PBEsol on HSE06 geometries run on beta-Ga2O3 (C2/m), Si on Ga's site next to Ti on Ga's site, charge +1, spin 1/2, on the Ga site with 4 O at a mean 1.84 Å and the Ga site with 6 O at a mean 2.00 Å, about Cs symmetry, nucleus: Ti with 6 O at 1.96 to 2.14 Å, part of the defect and with the most spin (remark: transition-metal guests' couplings missed their lab check; much of the isotropic part may be the PAW potential's error; the orbital term is left out, and may be large) finished: isotropic hyperfine parameter a for ⁴⁷Ti = 17.8 MHz
r²SCAN on HSE06 geometries run on c-boron nitride, Ti incorporated on the B sublattice, charge -1, spin 1, about Td symmetry, nucleus: Ti with 4 N at 1.89 Å, part of the defect and with the most spin (remark: transition-metal guests' couplings missed their lab check; much of the isotropic part may be the PAW potential's error; the orbital term is left out, and may be large; in a test radical the isotropic part was over 25% off the all-electron value) finished: isotropic hyperfine parameter a for ⁴⁷Ti = 24.7 MHz